[Ga(C6H8N3O2)(H2O)3]²⁺(aq), octahedral, singlet, ligand bound by 1 amine N, 1 carboxyl O and 1 ring N, protonated at ring N; ligand, in any protonation state: L-histidinate | B3LYP-D4/C-PCM with 12 explicit outer waters | Ga–O(ligand carboxyl) bond distance (mean): 2.023 Å | average Ga–N(ring) bond length: 2.034 Å | average Ga–N(amine) bond length: 2.060 Å | ⟨r(Ga–OH2)⟩: 2.013 Å | hydrogen-bond number NHB (donor: solute, acceptor: outer waters): 8 | number of hydrogen bonds accepted from outer-sphere water molecules: 3